BiCuTe<sub>3</sub> (Cmc2<sub>1</sub>, orthorhombic) by MACE-MPA-0 (machine-learned potential) => V/N 32.9 Å³ per atom
CoLu (Pm-3m, cubic) by PET-OMat-S (machine-learned potential) => V/N 17.3 Å³ per atom